Computed values

GGA-PBEsol predicts that the Hf-Zr-Al compound HfZr2Al (space group P4/mmm) (remark: doubtful) has an average Fermi velocity of 3.053 10⁵ m/s. rMS-RPBEl gives CaLaNi (space group I4mm) (remark: doubtful) an average Fermi velocity of 2.738 10⁵ m/s. M11-L gives CaNiLiGa (space group R3m) (remark: doubtful) an average Fermi velocity of 3.864 10⁵ m/s. vdW-DF3-opt1 gives Ca3Al (space group Pm-3m) an average Fermi velocity of 2.156 10⁵ m/s.